Calculated properties

| Crystal | Symmetry | Functional | Result |
|---|---|---|---|
| CdHg2Te3 | P3m1 | PET-OMAD-S (machine-learned potential) | ΔE_f -0.21 eV per atom |
| BeZnTe2 | Pmc21 | r2SCAN | harmonic average of the effective mass of holes over crystal directions 0.353 m₀; relative energy vs. the P-4m2 polymorph -0.56 meV/atom |